DFT results

With PBE, we obtain for Ga3ScO6 [Cm] a mass density of 5.011 g/cm³, a mean distance to the closest neighbouring atom of 1.900 Å, an a-axis lattice constant of 12.73 Å, a cell length b of 3.145 Å, a c of 5.953 Å and a conventional unit cell angle β of 103.2 degrees.
Calculations on B2NAs [P-6m2] with r2SCAN+rVV10 yield a mass density of 3.154 g/cm³, a mean distance to the closest neighbouring atom of 1.754 Å, an a-axis lattice constant of 3.037 Å, a c of 7.287 Å and an average nearest-neighbor distance at the 3-coordinate As site of 1.754 Å.